First-principles data

CuMnCr4Se8 (No. 216) by DFT-r2SCAN → phonon free energy at 50 K 31 meV per atom, phonon free energy at 100 K 28 meV per atom, phonon free energy at 200 K 10 meV per atom, phonon free energy at 298 K -19 meV per atom, phonon free energy at 600 K -151 meV per atom, phonon free energy at 1000 K -385 meV per atom
Ba2Zr3S8 (No. 12) by r2SCAN+rVV10 → phonon free energy at 50 K 34 meV per atom, phonon free energy at 100 K 31 meV per atom, phonon free energy at 200 K 12 meV per atom, phonon free energy at 298 K -17 meV per atom, phonon free energy at 600 K -147 meV per atom, phonon free energy at 1000 K -379 meV per atom
Y2FeSbO7 (Imma) by r2SCAN+U → phonon free energy at 50 K 66 meV per atom, phonon free energy at 100 K 64 meV per atom, phonon free energy at 200 K 56 meV per atom, phonon free energy at 298 K 40 meV per atom, phonon free energy at 600 K -46 meV per atom, phonon free energy at 1000 K -215 meV per atom
Ba2CaBi2 (No. 36) by r2SCAN+rVV10 → phonon free energy at 50 K 14 meV per atom, phonon free energy at 100 K 4 meV per atom, phonon free energy at 200 K -31 meV per atom, phonon free energy at 298 K -77 meV per atom, phonon free energy at 600 K -266 meV per atom, phonon free energy at 1000 K -575 meV per atom
Cu3Au-type PtCu3 by DFT-r2SCAN → phonon free energy at 50 K 29 meV per atom, phonon free energy at 100 K 25 meV per atom, phonon free energy at 200 K 5 meV per atom, phonon free energy at 298 K -25 meV per atom, phonon free energy at 600 K -162 meV per atom, phonon free energy at 1000 K -404 meV per atom
SrCa(CO3)2 (No. 26) by DFT-r2SCAN → phonon free energy at 50 K 99 meV per atom, phonon free energy at 100 K 97 meV per atom, phonon free energy at 200 K 88 meV per atom, phonon free energy at 298 K 72 meV per atom, phonon free energy at 600 K -9 meV per atom, phonon free energy at 1000 K -165 meV per atom
CuScOTe (P4/nmm) by DFT-r2SCAN → phonon free energy at 50 K 39 meV per atom, phonon free energy at 100 K 35 meV per atom, phonon free energy at 200 K 16 meV per atom, phonon free energy at 298 K -13 meV per atom, phonon free energy at 600 K -141 meV per atom, phonon free energy at 1000 K -370 meV per atom
Ca2Mg2GeSi (No. 99) by DFT-r2SCAN → phonon free energy at 50 K 35 meV per atom, phonon free energy at 100 K 32 meV per atom, phonon free energy at 200 K 16 meV per atom, phonon free energy at 298 K -10 meV per atom, phonon free energy at 600 K -134 meV per atom, phonon free energy at 1000 K -357 meV per atom
NbNiIn (No. 216) by DFT-r2SCAN → phonon free energy at 50 K 34 meV per atom, phonon free energy at 100 K 31 meV per atom, phonon free energy at 200 K 14 meV per atom, phonon free energy at 298 K -13 meV per atom, phonon free energy at 600 K -138 meV per atom, phonon free energy at 1000 K -363 meV per atom
cotunnite-type strontium hydride by DFT-r2SCAN → phonon free energy at 50 K 107 meV per atom, phonon free energy at 100 K 105 meV per atom, phonon free energy at 200 K 96 meV per atom, phonon free energy at 298 K 82 meV per atom, phonon free energy at 600 K 13 meV per atom, phonon free energy at 1000 K -128 meV per atom
Gd3AlO6 (No. 36) by DFT-r2SCAN → phonon free energy at 50 K 63 meV per atom, phonon free energy at 100 K 62 meV per atom, phonon free energy at 200 K 52 meV per atom, phonon free energy at 298 K 34 meV per atom, phonon free energy at 600 K -57 meV per atom, phonon free energy at 1000 K -233 meV per atom
Cs2Ge2S5 (No. 15) by r2SCAN+rVV10 → phonon free energy at 50 K 33 meV per atom, phonon free energy at 100 K 27 meV per atom, phonon free energy at 200 K 4 meV per atom, phonon free energy at 298 K -30 meV per atom, phonon free energy at 600 K -175 meV per atom, phonon free energy at 1000 K -425 meV per atom
RhGeTe3 (No. 148) by r2SCAN+rVV10 → phonon free energy at 50 K 26 meV per atom, phonon free energy at 100 K 20 meV per atom, phonon free energy at 200 K -3 meV per atom, phonon free energy at 298 K -37 meV per atom, phonon free energy at 600 K -185 meV per atom, phonon free energy at 1000 K -442 meV per atom
Ca2Zr3O8 (No. 12) by DFT-r2SCAN → phonon free energy at 50 K 64 meV per atom, phonon free energy at 100 K 62 meV per atom, phonon free energy at 200 K 54 meV per atom, phonon free energy at 298 K 38 meV per atom, phonon free energy at 600 K -47 meV per atom, phonon free energy at 1000 K -217 meV per atom
Mn3(PO4)2 (P21/c) by r2SCAN+U → phonon free energy at 50 K 83 meV per atom, phonon free energy at 100 K 82 meV per atom, phonon free energy at 200 K 73 meV per atom, phonon free energy at 298 K 57 meV per atom, phonon free energy at 600 K -23 meV per atom, phonon free energy at 1000 K -183 meV per atom
Ta2Co2AlSb (No. 122) by DFT-r2SCAN → phonon free energy at 50 K 39 meV per atom, phonon free energy at 100 K 37 meV per atom, phonon free energy at 200 K 23 meV per atom, phonon free energy at 298 K -1 meV per atom, phonon free energy at 600 K -117 meV per atom, phonon free energy at 1000 K -328 meV per atom
LaYO2Se (P21/m) by DFT-r2SCAN → phonon free energy at 50 K 45 meV per atom, phonon free energy at 100 K 42 meV per atom, phonon free energy at 200 K 27 meV per atom, phonon free energy at 298 K 3 meV per atom, phonon free energy at 600 K -112 meV per atom, phonon free energy at 1000 K -321 meV per atom
ZnAl2SiO6 (No. 15) by DFT-r2SCAN → phonon free energy at 50 K 89 meV per atom, phonon free energy at 100 K 88 meV per atom, phonon free energy at 200 K 80 meV per atom, phonon free energy at 298 K 66 meV per atom, phonon free energy at 600 K -8 meV per atom, phonon free energy at 1000 K -157 meV per atom
HfSnS3 (No. 62) by r2SCAN+rVV10 → phonon free energy at 50 K 34 meV per atom, phonon free energy at 100 K 30 meV per atom, phonon free energy at 200 K 10 meV per atom, phonon free energy at 298 K -20 meV per atom, phonon free energy at 600 K -153 meV per atom, phonon free energy at 1000 K -389 meV per atom
CoRu7 (No. 187) by DFT-r2SCAN → phonon free energy at 50 K 36 meV per atom, phonon free energy at 100 K 34 meV per atom, phonon free energy at 200 K 20 meV per atom, phonon free energy at 298 K -4 meV per atom, phonon free energy at 600 K -121 meV per atom, phonon free energy at 1000 K -336 meV per atom
Sr6CuRu2O12 (No. 12) by DFT-r2SCAN → phonon free energy at 50 K 53 meV per atom, phonon free energy at 100 K 51 meV per atom, phonon free energy at 200 K 38 meV per atom, phonon free energy at 298 K 17 meV per atom, phonon free energy at 600 K -86 meV per atom, phonon free energy at 1000 K -279 meV per atom
marcasite-type osmium diantimonide by DFT-r2SCAN → phonon free energy at 50 K 28 meV per atom, phonon free energy at 100 K 25 meV per atom, phonon free energy at 200 K 6 meV per atom, phonon free energy at 298 K -25 meV per atom, phonon free energy at 600 K -161 meV per atom, phonon free energy at 1000 K -402 meV per atom
TlCuZrS3 (No. 63) by DFT-r2SCAN → phonon free energy at 50 K 31 meV per atom, phonon free energy at 100 K 25 meV per atom, phonon free energy at 200 K 3 meV per atom, phonon free energy at 298 K -30 meV per atom, phonon free energy at 600 K -174 meV per atom, phonon free energy at 1000 K -423 meV per atom
BaO (P63/mmc) by DFT-r2SCAN → phonon free energy at 50 K 30 meV per atom, phonon free energy at 100 K 26 meV per atom, phonon free energy at 200 K 5 meV per atom, phonon free energy at 298 K -26 meV per atom, phonon free energy at 600 K -166 meV per atom, phonon free energy at 1000 K -409 meV per atom